* aqueous conversion of [Zn(C6H4NO2)(H2O)4]⁺ (octahedral, singlet, ligand bound by 1 carboxyl O and 1 ring N) to [Zn(C6H4NO2)(H2O)3]⁺ (trigonal bipyramidal, singlet, ligand bound by 1 carboxyl O and 1 ring N), balanced by liquid water; ligand, in any protonation state: picolinate: PBE0-D3(BJ)/SMD//B3LYP-D4 with no outer waters (remark: not checked against measurements) ΔG° at 25 °C -0.2 kJ/mol
* aqueous conversion of [Ni(HO2)2(H2O)4] (octahedral, triplet, ligand bound by 2 O, protonated at O ×2) to [Ni(HO2)(H2O2)(OH)(H2O)3] (octahedral, triplet, ligand bound by 2 OH, protonated at O and coordinated O ×2), balanced by liquid water; ligand, in any protonation state: peroxide: ωB97M-V/SMD//B3LYP-D4 with no outer waters (remark: not checked against measurements) ΔG° at 25 °C 7.5 kJ/mol